Calculated properties

Mg$_{2}$Cd$_{2}$HgTe$_{5}$ (R3m, #160) was studied in DFT-PBEsol, where its average electron effective mass equals 0.06 m_0.

Within revPBE, BaPS3 (P21/c) is found to have an average electron effective mass of 1.23 m_0.

CuAlS$_{2}$ (R$\bar{3}$m, #166) was studied in DFT-PBEsol, where its average electron effective mass equals 0.38 m_0. In the lab, CuAlS2 (I-42d) shows an electron mass of 0.12 m_e (single crystal, exciton reflectivity analysis).

Within RPBE+D3, low quartz (SiO$_{2}$) is found to have an average electron effective mass of 0.51 m_0. In the lab, SiO2 (amorphous) shows an electron mass of 0.5 m_e (film, tunnelling effective mass, thermally grown thin oxide, Fowler-Nordheim tunnelling).

Within DFT-PBEsol, Cu2ScAlO4 (P2/m) (remark: doubtful) is found to have an average electron effective mass of 0.62 m_0.

Within DFT-PBEsol, Tl$_{2}$ClBr (Imma, #74) is found to have an average electron effective mass of 0.33 m_0.

Within RPBE, Rb3CrF6 (I4/mmm) (remark: doubtful) is found to have an average electron effective mass of 1.85 m_0.

Within DFT-PBEsol, HfTiO$_{4}$ (Pmn2$_{1}$, #31) (-3% uniaxial strain along [010]) is found to have an average electron effective mass of 2.38 m_0.

Ge$_{2}$SiN$_{4}$ (Pm, #6) (+1% biaxial strain in the (001) plane) was studied in DFT-PBEsol, where its average electron effective mass equals 0.32 m_0.

InSc3O6 (Pm) (at 2 GPa) was studied in rev-vdW-DF2, where its average electron effective mass equals 0.54 m_0.

WMo$_{3}$S$_{3}$Te$_{5}$ (Cm, #8) (+3.6% shear strain between [010] and [001]) was studied in r²SCAN+rVV10, where its average electron effective mass equals 0.62 m_0.

Within DFT-PBE, Hf2SnGeO8 (Cmmm) (+1% biaxial strain in the (001) plane, other dimensions held) is found to have an average electron effective mass of 0.32 m_0.

Y2In2AlN5 (R-3m) (+2% biaxial strain in the (0001) plane) was studied in DFT-PBEsol, where its average electron effective mass equals 0.17 m_0.

Within DFT-PBEsol, LaYAl$_{2}$O$_{6}$ (R32, #155) (+2.4% uniaxial strain along [11-20]) (remark: doubtful: the cells may differ in a second way, such as a distortion that only some of them made, so their differences needn't come from the stated change) is found to have an average electron effective mass of 1.09 m_0.

Within AM05, a 2D sheet of AsSbSTe$_{2}$ (-1.5% biaxial strain in its plane) is found to have an average electron effective mass of 0.10 m_0.

Within DFT-r2SCAN, Mg$_{2}$Al$_{2}$O$_{5}$ (P$\bar{1}$, #2) is found to have an average electron effective mass of 0.41 m_0.

Within DFT (LDA), SnPtS$_{4}$ (P$\bar{3}$m1, #164) is found to have an average electron effective mass of 0.39 m_0.

HfZrTiSiO$_{8}$ (P2, #3) (-2% biaxial strain in the (100) plane) was studied in DFT-PBE, where its average electron effective mass equals 1.04 m_0.

Within rev-vdW-DF2, In$_{3}$Ga$_{3}$S$_{2}$Se$_{4}$ (Cm, #8) is found to have an average electron effective mass of 0.11 m_0.

SnO (Pmn2$_{1}$, #31) (-3% biaxial strain in the (010) plane) was studied in LDA (VWN), where its average electron effective mass equals 0.31 m_0.

Within DFT-r2SCAN, LuAlO$_{3}$ (R32, #155) (on the lattice of ScAlO3) is found to have an average electron effective mass of 0.54 m_0.

GaAlN$_{2}$ (Pmc2$_{1}$, #26) (-1% uniaxial strain along [010]) was studied in DFT-PBE, where its average electron effective mass equals 0.24 m_0.

Within DFT-PBEsol, GeSi$_{3}$O$_{8}$ (C2/m, #12) (+1% biaxial strain in the (100) plane) is found to have an average electron effective mass of 0.42 m_0.

CdAl$_{2}$SiO$_{6}$ (P$\bar{3}$m1, #164) was studied in rSCAN, where its average electron effective mass equals 0.41 m_0.

CdZn$_{3}$S$_{4}$ (P3m1, #156) (+1% biaxial strain in the (0001) plane) was studied in PW91, where its average electron effective mass equals 0.16 m_0.

Sb2SSeTe (R3m) was studied in DFT (LDA) (remark: doubtful), where its average electron effective mass equals 0.16 m_0.

Within DFT-r2SCAN, 8H-SiC (-3% uniaxial strain along [0001]) is found to have an average electron effective mass of 0.38 m_0. When unstrained SiC (alpha, wurtzite, P63mc) is measured, the electron mass is 0.6 m_e (300 K).

Within DFT-PBE, Be$_{3}$ZnSe$_{4}$ (P$\bar{4}$3m, #215) is found to have an average electron effective mass of 0.44 m_0.

YGaAl2N4 (P-42m) was studied in DFT-PBEsol, where its average electron effective mass equals 0.23 m_0.

A sheet of SnI2 was studied in DFT (LDA), where its average electron effective mass equals 0.23 m_0.

Within DFT (LDA), HfTiSe4 (Pc) (remark: doubtful: the gap is so narrow that the bands may be inverted) is found to have an average electron effective mass of 0.65 m_0.

Zn$_{4}$S$_{2}$SeTe (P3m1, #156) was studied in DFT-PBEsol, where its average electron effective mass equals 0.12 m_0.